Simulation summary

1. NaCl-type SnSe: rev-vdW-DF2 density ρ 6.007 g/cm3, ⟨dNN⟩ 3.012 Å, cell parameter a 6.024 Å, shortest Sn nearest-neighbor distance 3.012 Å [experiment: a = 6.023 Å (NaCl type); SnSe (Pnma): density = 6.179 g/cm³ (273 K)]
2. Li5AgCl6 in C2/m, +2% biaxial strain in the (010) plane: DFT (LDA) calculated lowest direct band-gap energy E_dir 3.498 eV